{"formula": "V_N–H complex near the Si3N4/polar GaN interface", "case": "5.1 Å deep in a-Si3N4 on Ga-face GaN (0001), interface 1", "xc": "DFT-r2SCAN", "remark": "one site in one model; the passivant doesn't stay bonded at the defect; its rebonding leaves an atom further out short of a bond; its depth differs with its charge; this method missed its lab check", "r(N-H) at charge +2 [Å]": 1.021, "harmonic N-H bond-stretching frequency, q = +2 [cm^-1]": 3365, "N-H stretch wavenumber with anharmonic correction, charge +2 [cm^-1]": 3170, "harmonic N-D stretch wavenumber at charge state +2 [cm^-1]": 2459, "anharmonic N-D stretching frequency, charge state +2 [cm^-1]": 2355}